Within r²SCAN+rVV10, CsMgP in P4/nmm is found to have a zz component of the Cs electric-field-gradient tensor in its principal axis system of 0.52 ×10²¹ V/m², an EFG asymmetry (Cs) of 0.00, a magnitude of the Cs quadrupole coupling constant of 0.043 MHz, a max. NQR freq. (Cs) of 0.009 MHz, a zz component of the Mg electric-field-gradient tensor in its principal axis system of 0.82 ×10²¹ V/m² and an EFG asymmetry (Mg) of 0.00.